Simulation summary

Compound; System; Method; Remark; Result
[Mn(CH2N5)(H2O)5]⁺(aq) = [Mn(CH2N5)(OH)(H2O)4](aq) + H⁺(aq); ligand, in any protonation state: 5-aminotetrazolate; LC-ωPBE-D3(BJ)/SMD//B3LYP-D4 with no outer waters and a literature proton hydration energy; "the same calculation in ωB97M-V/SMD missed its lab check; the method's mean absolute error on like measurements is 4.1 log units"; dissociation constant (pKa, 25 °C) 14.6
reaction [Fe(C2H5O7P2)(H2O)4]⁻(aq) ⇌ [Fe(C2H4O7P2)(H2O)4]²⁻(aq) + H⁺(aq); ligand, in any protonation state: 1-hydroxyethane-1,1-diphosphonate; r2SCAN-D4/SMD//B3LYP-D4 with 12 explicit outer waters; "the same calculation in ωB97M-V/SMD missed its lab check; the method's mean absolute error on like measurements is 2.6 log units"; dissociation constant (pKa, 25 °C) 4.3
solution equilibrium [Bi(C6H5N3)(H2O)8]^3+ <=> [Bi(C6H5N3)(OH)(H2O)6]^2+ + H2O + H^+ (water as solvent); ligand, in any protonation state: benzotriazole; ωB97M-V/SMD//B3LYP-D4 with no outer waters and a literature proton hydration energy; "this method missed its lab check; the method's mean absolute error on like measurements is 4.1 log units"; "dissociation constant (pKa, 25 °C) -0.6; standard free energy of reaction (ΔG°_r, 25 °C) -3.4 kJ/mol"
reaction [Ce(C2O4)(H2O)6]²⁺ ⇌ [Ce(C2O4)(OH)(H2O)5]⁺ + H⁺ in aqueous solution; ligand, in any protonation state: oxalate; PBE0-D3(BJ)/SMD//B3LYP-D4 with 12 explicit outer waters; "the same calculation in ωB97M-V/SMD missed its lab check; the method's mean absolute error on like measurements is 2.2 log units"; dissociation constant (pKa, 25 °C) 5.2